Simulation summary

We ran r2SCAN+rVV10 on cubic Mg3SbBr3 in Pm-3m, no. 221 and found that its D_calc is 4.00 g/cm3, its formation energy with respect to competing phases is 95 meV atom⁻¹ and its cohesive energy E_c is 2.99 eV atom⁻¹.
We ran r2SCAN+rVV10 on Cs2Ti3O7 in P-421m and found that its D_calc is 3.73 g/cm3, its formation energy with respect to competing phases is 72 meV atom⁻¹ and its cohesive energy E_c is 6.03 eV atom⁻¹.
When orthorhombic BeCaI4 in Cmcm, no. 63 is calculated with r2SCAN+rVV10, the D_calc is 4.21 g/cm3 and the cohesive energy E_c is 3.17 eV atom⁻¹.
When hexagonal SrBi2O7B2 in P6_3, no. 173 is calculated with r²SCAN, the D_calc is 6.49 g/cm3, the formation energy with respect to competing phases is 12 meV atom⁻¹ and the cohesive energy E_c is 5.45 eV atom⁻¹.
We ran r²SCAN on triclinic AuSbI3Br in P1, no. 1 and found that its D_calc is 5.27 g/cm3 and its cohesive energy E_c is 2.16 eV atom⁻¹.
When cubic AlTi3N in Pm-3m, no. 221 is calculated with r²SCAN, the D_calc is 4.41 g/cm3, the formation energy with respect to competing phases is 55 meV atom⁻¹, the cohesive energy E_c is 5.52 eV atom⁻¹ and the DOS at the Fermi level is 0.78 per eV per atom.
We ran r2SCAN+rVV10 on Sr2PtGaGe2 in P3m1 and found that its D_calc is 6.66 g/cm3, its cohesive energy E_c is 4.32 eV atom⁻¹ and its DOS at the Fermi level is 0.222 per eV per atom.
When monoclinic SnBaS2 in P2_1/c, no. 14 is calculated with r2SCAN+rVV10, the D_calc is 4.55 g/cm3, the formation energy with respect to competing phases is 36 meV atom⁻¹ and the cohesive energy E_c is 4.46 eV atom⁻¹. As measured, it has a density of 4.6298 g/cm³ (monoclinic, from X-ray cell).
When orthorhombic TlOCN in Ima2, no. 46 is calculated with rev-vdW-DF2, the D_calc is 5.77 g/cm3 and the formation energy with respect to competing phases is 96 meV atom⁻¹.
When tetragonal tin monophosphide is calculated with r²SCAN, the D_calc is 5.55 g/cm3, the formation energy with respect to competing phases is 17 meV atom⁻¹ and the DOS at the Fermi level is 0.24 per eV per atom. Measurements on SnP (I4mm) find a density of 5.68 g/cm³ (GeP type, tetragonal, high-pressure phase quenched to ambient, powder X-ray diffraction).
We ran r²SCAN on tetragonal PdMg2H2 in I4/mmm, no. 139 and found that its D_calc is 4.55 g/cm3, its formation energy with respect to competing phases is 133 meV atom⁻¹, its cohesive energy E_c is 2.75 eV atom⁻¹ and its DOS at the Fermi level is 0.08 per eV per atom.
We ran r2SCAN+rVV10 on hexagonal triiodoborane in P6_3/mmc, no. 194 and found that its D_calc is 3.19 g/cm3, its formation energy with respect to competing phases is 91 meV atom⁻¹ and its cohesive energy E_c is 2.64 eV atom⁻¹. In experiments on BI3 (P63/m), the density is 3.96 g/cm³ (298 K) and the cohesive energy is 2.38 eV per atom (heats of formation).
We ran r²SCAN on rhombohedral Ag2Ba3Ge2Te in R-3m, no. 166 and found that its D_calc is 5.93 g/cm3, its cohesive energy E_c is 3.57 eV atom⁻¹ and its DOS at the Fermi level is 0.169 per eV per atom.
When orthorhombic Ca2TlSbTe4 in Cmmm, no. 65 is calculated with rev-vdW-DF2, the D_calc is 5.78 g/cm3 and the formation energy with respect to competing phases is 20 meV atom⁻¹.
When monoclinic celsian barium aluminum silicate is calculated with r²SCAN, the D_calc is 3.37 g/cm3, the formation energy with respect to competing phases is -51 meV atom⁻¹ and the cohesive energy E_c is 6.45 eV atom⁻¹. Experimentally, it has a density of 3.37 g/cm³ (barium feldspar).
When rhombohedral PaThC2 in R-3m, no. 166 is calculated with r²SCAN, the D_calc is 11.34 g/cm3, the formation energy with respect to competing phases is -7 meV atom⁻¹, the cohesive energy E_c is 7.39 eV atom⁻¹ and the DOS at the Fermi level is 0.62 per eV per atom.
We ran r2SCAN+rVV10 on SrPdSb in P-6m2 and found that its D_calc is 6.53 g/cm3, its formation energy with respect to competing phases is -27 meV atom⁻¹, its cohesive energy E_c is 4.06 eV atom⁻¹ and its DOS at the Fermi level is 0.49 per eV per atom.
We ran r²SCAN on tetragonal Sn2PbBa in P4/mmm, no. 123 and found that its D_calc is 7.64 g/cm3, its formation energy with respect to competing phases is 129 meV atom⁻¹, its cohesive energy E_c is 3.24 eV atom⁻¹ and its DOS at the Fermi level is 0.21 per eV per atom.
When tetragonal LBO in I-42d, no. 122 is calculated with r2SCAN+rVV10, the D_calc is 1.73 g/cm3, the formation energy with respect to competing phases is 27 meV atom⁻¹ and the cohesive energy E_c is 6.46 eV atom⁻¹. Experimentally, LiB3O5 (Pna21) has a density of 2.47 g/cm³ (single crystal).
We ran optB86b-vdW on monoclinic GaZnTeCl3 in C2/m, no. 12 and found that its D_calc is 3.65 g/cm3 and its formation energy with respect to competing phases is 49 meV atom⁻¹.
When tetragonal HgPd2H2 in I4/mmm, no. 139 is calculated with GGA-PBEsol, the D_calc is 12.54 g/cm3 and the DOS at the Fermi level is 0.20 per eV per atom.
When hexagonal Rh3Fe in P6_3/mmc, no. 194 is calculated with r²SCAN, the D_calc is 11.25 g/cm3, the formation energy with respect to competing phases is 23 meV atom⁻¹ and the DOS at the Fermi level is 0.82 per eV per atom.
When tetragonal BeI2Cl4 in P-4, no. 81 is calculated with rev-vdW-DF2, the D_calc is 2.48 g/cm3 and the formation energy with respect to competing phases is 95 meV atom⁻¹.
We ran GGA-PBEsol on Ir2GeSi in P21/c and found that its D_calc is 13.65 g/cm3 and its DOS at the Fermi level is 0.56 per eV per atom.